According to r2SCAN, Ba2OsO5(OH) in Cm has a mean atoms-in-molecules (AIM) basin volume for Ba of 23.1 Å³, a mean atoms-in-molecules (AIM) basin volume for Os of 9.5 Å³, a mean atoms-in-molecules (AIM) basin volume for O of 14.5 Å³ and a mean atoms-in-molecules (AIM) basin volume for H of 2.5 Å³.

At the r2SCAN level, Sc2MgPd2 in P4/mbm shows a bandwidth of hyperbolic dispersion of 0.00 eV and an absorptive part ε_2 of the interband dielectric function averaged from 800 to 2500 nm of 41.

According to r2SCAN, Sc4Ti3O12 in P1 has a bulk modulus B of 179 GPa.

According to r2SCAN shifted to the HSE06 gap, B2O3 in P212121 has a direct absorption edge (α = 1 μm⁻¹) of 10.26 eV, a theoretical absorption threshold measured from the band-gap energy of 0.16 eV, a direct absorption edge (α = 10 μm⁻¹) of 10.80 eV, a direct absorption coefficient at 589 nm of 0.00 per μm and an ideal PCE at 0.5 μm absorber thickness (direct transitions only) of 0.0 %.

According to r2SCAN, SrMnPdAs2 in I-4m2 has a C11 of 127 GPa, a C12 of 33.4 GPa, a C13 of 50.2 GPa, a C33 of 60.8 GPa, a C44 of 25.4 GPa and a C66 of 28.2 GPa.

According to r2SCAN+U, CuMgPdO4 in Imma has a Cu–O nearest-neighbor distance of 1.98 Å, a Mg–O nearest-neighbor distance of 1.98 Å and a Pd–O nearest-neighbor distance of 2.00 Å.

At the r2SCAN+rVV10 shifted to the HSE06 gap level, MgHg3Se4 in I-42m shows a long-wavelength refractive index of 2.89, an optical dielectric constant of 8.35, an index of refraction n for 589 nm light of 2.95, a Δn (long-wavelength limit) of 0.019, a birefringence value (Δn) at λ = 589 nm of 0.007 and a direct absorption edge (α = 1 μm⁻¹) of 0.81 eV.

At the r2SCAN level, Fe2Pd4Cu3 in C2/m shows a mean atoms-in-molecules (AIM) basin volume for Fe of 10.7 Å³, a mean atoms-in-molecules (AIM) basin volume for Pd of 15.9 Å³ and a mean atoms-in-molecules (AIM) basin volume for Cu of 11.5 Å³.